Formula	Space group	System	Method	Remark	Formation energy per atom [eV atom⁻¹]
Bi4Au2YLu	P4mm	-	PBE	-	-0.45
HgAg2SiO4	Pc	-	PBEsol	-	-1.12
AlTlSiO4	P6_3	-	PBE	-	-2.51
Al2InSrAs	P3m1	-	r2SCAN	-	-0.37
Ga4EuCsH4	P2/m	-	PET-OMat-S (machine-learned potential)	-	-0.24
MoNbCSi	R3m	-	LDA	doubtful: it includes the strain energy of another functional's geometry	-0.29
Zr3Hf3N8	Imm2	-	r2SCAN	-	-1.81
ZrHf2SiO8	I-4m2	-	PBE	doubtful: it includes the strain energy of another functional's geometry	-3.15
In3B2N5	R3m	-	r2SCAN+SOC	doubtful: it includes the strain energy of another functional's geometry	0.12
NbAlTe2	P-3m1	-	MACE-MPA-0 (machine-learned potential)	-	-0.12
TiMoCSn	Pmm2	-	LDA	doubtful: it includes the strain energy of another functional's geometry	0.76
CoNiSiO4	P21/c	-	PBE+U	-	-2.14
CrVLi2O4	C2/c	-	PBE+U	-	-2.44
Ru3CoSi8	Pm-3m	-	LDA	doubtful: it includes the strain energy of another functional's geometry	-0.37
Cu5Ni	P4/mmm	-	PBEsol	-	0.01
NbTiSi4	F222	-	PBE	-	-0.56
VRuSi	F-43m	-	r2SCAN	doubtful: it includes the strain energy of another functional's geometry	-0.30
ordered Hf0.5Ti0.5Si	Cmmm	-	vdW-DF-cx	-	-0.53
ordered Ga0.25Al0.75N	P-43m	-	PBE	-	-1.12
rutile-type TaO2	-	-	PBE	-	-2.55
Cd3CS	Pmmm	-	SevenNet-l3i5 (machine-learned potential)	-	0.44
AlGa2Sb3	Cc	-	PBE	-	-0.17
defect chalcopyrite Ga2MnS4	-	ferromagnetic	PBEsol	-	-0.64
cubic double perovskite MoFeBa2O6	-	-	PBE	-	-2.32
Ba2CoZnS4	P4/mmm	-	PBEsol	-	-1.17
ordered Mg0.875Zn0.125Se0.75Te0.25	Amm2	-	PBEsol	-	-1.03
AlCdCa	P-62m	-	PBEsol	-	-0.24
ordered Cd0.5Zn0.5Se0.5Te0.5	P3m1	-	PBEsol	-	-0.43
Mo2S3Se	Cm	-	PBE+D3(BJ)	-	-0.93
La2PN	P4/mmm	-	r2SCAN	-	-1.41
HfNb2	Fd-3m	-	SevenNet-l3i5 (machine-learned potential)	-	0.08
AgCo2Rh	P3m1	-	SCAN	-	0.17